Simulation summary

We ran HSE on LaO6SbScY [#146] (remark: doubtful: it includes the strain energy of another functional's geometry) and found that its mixing energy relative to LaScY2O6 and LaScSb2O6 in the R3 structure is 107.9 meV/atom.